First-principles data

formula & symmetry & system & functional & remark & result \\
\hline
ZnCuNiY & R3m & +2% [11$\bar{2}$0] uniaxial strain & GGA-PBEsol & - & density of states within about 0.2 eV of the Fermi energy 0.560 states/eV per atom; ⟨v$_{F}$⟩ 5.130 10⁵ m/s; energy relative to the unstrained structure 2.433 meV/atom; σ (uniaxial, tension positive) 2.413 GPa \\
LaSb$_{2}$ & Cmmm & - & r2SCAN meta-GGA & - & density of states within about 0.2 eV of the Fermi energy 0.489 states/eV per atom \\
LiRu$_{2}$Mn & Fm$\bar{3}$m & - & MS-B86bl & not the ground state & density of states within about 0.2 eV of the Fermi energy 1.153 states/eV per atom; ⟨v$_{F}$⟩ 3.466 10⁵ m/s; spin polarization near the Fermi level 21.69 %; largest local spin magnetic moment μ$_{spin}$ 2.544 μB \\
Sc5Co & C2/m & +0.5% biaxial strain in the (001) plane & GGA-PBEsol & - & density of states within about 0.2 eV of the Fermi energy 1.307 states/eV per atom; energy relative to the unstrained structure 0.340 meV/atom; half-trace of the in-plane stress tensor (compression negative) 0.664 GPa \\